DFT results

Formula	Symmetry	Method	Remark	Alloy formation enthalpy from the I4/mmm parent compounds Au3Mg4 and Au3Cu4 [meV atom⁻¹]
Cu7MgAu6	Amm2, No. 38	optB88-vdW	doubtful: it includes the strain energy of another functional's geometry	-4.498
Cu3Mg5Au6	Amm2, No. 38	optB88-vdW	doubtful: it includes the strain energy of another functional's geometry	-14.67